Computed values

| Compound | Space group | Functional | Electron effective mass [m₀] |
|---|---|---|---|
| NaLaCo4O8 | F-43m | rSCAN | 1.16 |
| BaSF | C2/m | TASK | 2.02 |